r2SCAN with the gap of HSE06, with independent particles predicts that ordered In0.25Ga0.75N (P-43m) has an extinction coefficient κ of the film at a wavelength of 532 nm of 0.17 and a n (film, λ = 532 nm) of 2.61.

derived from AMSET without the carriers' screening of phonons (r2SCAN's bands fitted to HSE06's, with spin-orbit coupling), and from the phonons' Boltzmann equation (r2SCAN) gives Ta2Pt3Se8 (Pbam) a maximum p-type thermoelectric figure of merit at room temperature (calculated κL) of 0.032.

DFT-r2SCAN predicts that LiMg6Rh2 (P42/mnm) has a magnetic moment of 0.00 μB per atom.

isotropic Eliashberg theory in r2SCAN predicts that ordered Hf0.8Ti0.2C (R-3m) has a Tc (iso. Eliashberg, r2SCAN) of 0.0 K.

DFT-HSE06 predicts that Pb2AsI (R-3m) has a theoretical E_gap of 0.00 eV.

DFT-PBEsol gives SmYCo4 (F-43m) a mean current spin polarization ⟨P⟩ (e-ph scattering only) of 56 %, a highest spin polarisation of the phonon-limited conductivity along any direction of 56 %, an abs(mean current spin polarization), e–ph scattering only of 56 % and a phonon contribution to the resistivity at room temperature along the best-conducting axis of 49.69 μΩ·cm.

r2SCAN+rVV10 gives Cu2S3 (Fdd2) a magnetic moment of 0.00 μB per atom.

DD-r2SCANH with spin-orbit coupling predicts that NaZn2AlS4 (Pmn21) has a theoretical E_gap of 4.67 eV.

r2SCAN with the gap of HSE06, with independent particles predicts that K4ZnW3O12 (P-1) (gap: HSE06, wavelength: 633, height: 127) has a largest principal refractive index at 633 nm of 1.76.

DFT-r2SCAN gives Fe7Co (Im-3m) a magnetic moment of 2.53 μB per atom.

DFT-HSE06 gives PbZn2SiN4 (Pmn21) a largest principal value of the lattice thermal conductivity tensor at room temperature (HSE06, phonon BTE) of 32.62 W/m-K.

DFT-r2SCAN gives ordered Ga0.5Al1.5O3 (R-3) a cell volume per atom of 8.8 Å³/atom.

DFT-r2SCAN gives CaPtGa4 (Cmcm) a theoretical E_gap of 0.00 eV.

r2SCAN with the gap of HSE06, with independent particles gives MgAl2GeN4 (Pmn21) an extinction coefficient κ of the film at a wavelength of 365 nm of 0.00 and a n (film, λ = 365 nm) of 2.16.

DFT-r2SCAN predicts that the (011) surface of KI3 (Pnma) has a surface energy of 0.10 J m⁻².

DFT-HSE06 gives Ba3BiBO3 (P63/mmc) a theoretical min. direct gap of 2.35 eV.

DFT-r2SCAN gives Ti2PtGa(112) surface (I4/mmm) a vacuum work function of 4.38 eV.

Meep, on r2SCAN+rVV10 gives K5Hg2Te5 (C2/m) a wire-grid polarizer extinction ratio at 365 nm of 8.6 dB and a WGP transmittance at 365 nm of 77 %.

DFT-r2SCAN predicts that BiRu2O6 (P-31m) has a magnetic moment of 0.00 μB per atom.

DFT-r2SCAN predicts that HfMoN2(012) surface (Pnma) has a surface energy of 2.33 J m⁻².

r2SCAN+D4 gives the (001) surface of BiScS3 (P21/m) a surface energy of 0.12 J m⁻².

Boltzmann equation in r2SCAN+rVV10 gives chalcopyrite MgSnAs2 a wave-like tunneling fraction of the lattice thermal conductivity at room temperature from the Boltzmann transport equation with r2SCAN of 0.93 %, an anisotropy factor κ_lat(max)/κ_lat(min) at room temperature from the BTE with the r2SCAN meta-GGA of 1.04, a lowest directional κL at room temperature (r2SCAN, phonon BTE) of 12.90 W/m-K, a mean fractional phonon linewidth at room temperature from r²SCAN Boltzmann transport calculations of 0.77 % and a lattice thermal conductivity (κxx + κyy + κzz)/3 at room temperature (r2SCAN, BTE) of 13.07 W/m-K.

DFT-r2SCAN predicts that Ba2S (P4/nmm) has an incompressibility of 21 GPa.

DFT-r2SCAN gives Sc4Zn(110) surface (I4/mmm) a vacuum work function of 3.39 eV.